Calculated properties

* RbLiMg3O4 [Cm]: BEEF-vdW (remark: doubtful) hole mass (harmonic mean over directions) 5.154 m_e
* SrPdGa [No. 187]: r²SCAN+SOC volume 24.6 Å³/atom
* RbScPH [No. 186]: r²SCAN+D3(BJ) hole mass (harmonic mean over directions) 1.952 m_e
* Y4Se5S [P-1]: r2SCAN lowest optical phonon at the zone centre (negative if imaginary) 68.52 cm⁻¹, mean electronic relative permittivity 6.411, long-wavelength refractive index (mean over directions) 2.532
* Ta$_2$V$_3$Co [No. 166]: r²SCAN+rVV10 energy of formation -0.16 eV/atom
* Zn$_2$STe [No. 115], under uniaxial strain of +0.8% in the [001] direction: MN12-L calculated band gap 1.19 eV; vs observed: unstrained ZnS0.5Te0.5 (alloy): band gap 2.36 eV
* Pd$_{10}$ZnAg [No. 12]: r2SCAN energy of formation -0.13 eV/atom
* Ge5SSe3Te [R3m], -0.5% biaxial strain in the (0001) plane: PBEsol (remark: doubtful: it relaxed to a cell whose proportions differ from the given one's by over 8%) lowest optical phonon at the zone centre (negative if imaginary) 45.23 cm⁻¹
* Fr$_2$K$_2$OBrCl [No. 107]: PBEsol shear modulus (Hill average) 5.22 GPa, Young's modulus (Hill average) 13.86 GPa, highest zone-centre vibration of the computed cell 244.2 cm⁻¹, energy of mixing from Fr2K2OBr2 and Fr2K2OCl2 in the I4/mmm structure 1.315 meV/atom, Poisson's ratio (Hill average) 0.326
* MgHgO$_2$ [No. 194]: MS0 volume 13.4 Å³/atom
* wurtz-stannite Ag$_2$CdSiS$_4$, shear strain of +3.6% between the [010] and [100] directions: PBE0-1/3 lowest optical phonon at the zone centre (negative if imaginary) 35.45 cm⁻¹
* NiAl [No. 74]: WC density of states within about 0.2 eV of the Fermi level 0.247 states/eV per atom, mean Fermi velocity 6.806 10⁵ m/s